Simulation summary

[PBEsol] Ga14Se7Bi2Te12 [P1], long dopant–dopant distance (remark: doubtful): E(pair) − E(isolated defects) = -0.040 eV